Cd<sub>3</sub>Zn<sub>4</sub>S<sub>3</sub>Te<sub>4</sub> [R3m], Te-site Bi (next to 1 Cd and 3 Zn), 1/12 substitution
functional: r2SCAN
remark: doubtful
net magnetic moment of the simulation cell (spin only): 0.213 μB
maximum spin magnetic moment on a single atom: 0.043 μB

2H-tin disulfide [P-3m1], Sn-site Be, 1/9 substitution
functional: BEEF-vdW
net magnetic moment of the simulation cell (spin only): 1.998 μB
maximum spin magnetic moment on a single atom: 0.199 μB

tetragonal lead titanate [P4mm], O-site C (1-fold site), 1/18 substitution
functional: LDA
net magnetic moment of the simulation cell (spin only): 2 μB
maximum spin magnetic moment on a single atom: 1.216 μB

rubidium potassium lanthanum bromide (RbK2LaBr6) [R3, No. 146], Ba replacing La, substituted fraction x = 1/4
functional: PBEsol
net magnetic moment of the simulation cell (spin only): 1 μB
maximum spin magnetic moment on a single atom: 0.216 μB

NaTlS<sub>3</sub> [Cm], S-site As (next to 2 S), 1/18 substitution
functional: TASK
net magnetic moment of the simulation cell (spin only): 1.001 μB
maximum spin magnetic moment on a single atom: 0.300 μB

Ba3UAgS6 [R-3c], Ta substituting for U, 1 in 4
functional: PBEsol
net magnetic moment of the simulation cell (spin only): 3 μB
maximum spin magnetic moment on a single atom: 1.029 μB

rhombohedral CrCl3 [R-3], Pt substituting for Cr, 1 in 8
functional: vdW-DF-cx
net magnetic moment of the simulation cell (spin only): 22 μB
maximum spin magnetic moment on a single atom: 2.960 μB

cinnabar mercury telluride, Hg-site Co, 1/12 substitution
functional: LDA+U
net magnetic moment of the simulation cell (spin only): 3.001 μB
maximum spin magnetic moment on a single atom: 2.422 μB

CaZnSi<sub>2</sub>O<sub>6</sub> clinopyroxene, Si-site Ga, 1/8 substitution
functional: PBEsol
net magnetic moment of the simulation cell (spin only): 1 μB
maximum spin magnetic moment on a single atom: 0.217 μB

CdI2-type nickel dioxide, Ni-site Te, 1/9 substitution
functional: PBEsol+SOC
remark: doubtful: the moment doesn't fit the electron count, so bands are partly filled on this k-mesh
net magnetic moment of the simulation cell (spin only): 0.821 μB
maximum spin magnetic moment on a single atom: 0.086 μB
largest absolute orbital contribution to an atom's magnetic moment: 0.005 μB

In<sub>6</sub>AlP<sub>7</sub> [Cm], neutral P monovacancy (site 4 of 4), periodic cell with 28 atoms
functional: TASK
net magnetic moment of the simulation cell (spin only): 0.926 μB
maximum spin magnetic moment on a single atom: 0.099 μB

HfZrVS<sub>6</sub> [R3], neutral Zr monovacancy, periodic cell with 36 atoms
functional: HSE06+D3(BJ)
net magnetic moment of the simulation cell (spin only): 0.000 μB
maximum spin magnetic moment on a single atom: 0.002 μB

NaPbIrH<sub>6</sub> [F-43m], Ir-site Ni, 1/4 substitution
functional: TASK
net magnetic moment of the simulation cell (spin only): 1 μB
maximum spin magnetic moment on a single atom: 0.417 μB

In2GaSe3 [C2/m], neutral Ga vacancy, 36-atom cell
functional: rVV10
net magnetic moment of the simulation cell (spin only): 0.997 μB
maximum spin magnetic moment on a single atom: 0.382 μB

Co2FeAl [Fm-3m], Si substituting for Al, 1 in 8
functional: HSEsol
net magnetic moment of the simulation cell (spin only): 41 μB
maximum spin magnetic moment on a single atom: 3.182 μB

silicon disulfide, Si-site Ga in a sheet, x_Ga = 4.17%
functional: r2SCAN+rVV10
net magnetic moment of the simulation cell (spin only): 1 μB
maximum spin magnetic moment on a single atom: 0.134 μB

MnCoNi<sub>6</sub> [C2/m], neutral Ni monovacancy (next to 1 Co, 3 Mn and 8 Ni), periodic cell with 32 atoms
functional: HSE06
remark: doubtful: the cells may be in different spin or electronic states, so their differences needn't come from the stated change
net magnetic moment of the simulation cell (spin only): 41.27 μB

zinc aluminate spinel, Al-site Ag, x_Ag = 6.25%
functional: r2SCAN
net magnetic moment of the simulation cell (spin only): 2 μB
maximum spin magnetic moment on a single atom: 0.769 μB

KTcCl<sub>3</sub> [Cc], Cl-site Se (site 1 of 6), 1/24 substitution
functional: LDA
net magnetic moment of the simulation cell (spin only): 1 μB
maximum spin magnetic moment on a single atom: 0.438 μB

SrCu2B2O6 [I4/mcm], Ag substituting for Cu, 1 in 8
functional: r2SCAN
remark: not the ground state
net magnetic moment of the simulation cell (spin only): 6 μB
maximum spin magnetic moment on a single atom: 0.670 μB

RuRhCo [P3m1], Rh-site Mn, 1/9 substitution
functional: PBEsol
remark: doubtful
net magnetic moment of the simulation cell (spin only): 14.69 μB

Rb<sub>2</sub>Mn<sub>3</sub>S<sub>4</sub> [Ibam], neutral S monovacancy, periodic cell with 36 atoms
functional: r2SCAN
remark: not the ground state
net magnetic moment of the simulation cell (spin only): 60 μB
maximum spin magnetic moment on a single atom: 4.476 μB

Sr<sub>3</sub>AlO<sub>4</sub>F [I4/mcm], Sr-site La (10-fold site), 1/12 substitution
functional: DD-PBE0
remark: doubtful
net magnetic moment of the simulation cell (spin only): 0.500 μB
maximum spin magnetic moment on a single atom: 0.183 μB

SrVSi2O7 [P21/m], Nb substituting for V, 1 in 4
functional: r2SCAN+rVV10
remark: doubtful: the run may have ended in a false, metastable or unconverged electronic or spin state
net magnetic moment of the simulation cell (spin only): 4 μB

HfWO<sub>5</sub> [Pm], neutral O monovacancy (site 5 of 10), periodic cell with 28 atoms
functional: AM05
remark: doubtful: the moment doesn't fit the electron count, so bands are partly filled on this k-mesh
net magnetic moment of the simulation cell (spin only): 1.482 μB
maximum spin magnetic moment on a single atom: 0.738 μB

PbZnS<sub>2</sub> [P3m1], neutral Pb monovacancy (3-fold site), periodic cell with 32 atoms
functional: rVV10
remark: doubtful: the moment doesn't fit the electron count, so bands are partly filled on this k-mesh
net magnetic moment of the simulation cell (spin only): 1.888 μB
maximum spin magnetic moment on a single atom: 0.439 μB

SiWO5 [C2/c], Bi substituting for Si, 1 in 4
functional: TPSS
net magnetic moment of the simulation cell (spin only): 1 μB
maximum spin magnetic moment on a single atom: 0.169 μB

Rb2MgFeH6 [P-3m1], neutral Fe interstitial, 60-atom cell
functional: r2SCAN
net magnetic moment of the simulation cell (spin only): 4 μB
maximum spin magnetic moment on a single atom: 2.489 μB

titanite-type CaGe<sub>2</sub>O<sub>5</sub> [C2/c], Ca-site Re, x_Re = 16.7%
functional: r2SCAN
net magnetic moment of the simulation cell (spin only): 3.074 μB

Mn3B2O6 [Pnnm], N substituting for O (site 2 of 2), 1 in 24
functional: PBEsol
remark: not the ground state
net magnetic moment of the simulation cell (spin only): 59 μB
maximum spin magnetic moment on a single atom: 4.296 μB

LaGe2NbO8 [I-4], Sr substituting for La, 1 in 4
functional: PBEsol
remark: doubtful
net magnetic moment of the simulation cell (spin only): 0.000 μB
maximum spin magnetic moment on a single atom: 0.000 μB

GaB<sub>4</sub>P<sub>4</sub>Sb [I-4], neutral Sb monovacancy, periodic cell with 40 atoms
functional: r2SCAN+D3(BJ)
net magnetic moment of the simulation cell (spin only): 1 μB
maximum spin magnetic moment on a single atom: 0.096 μB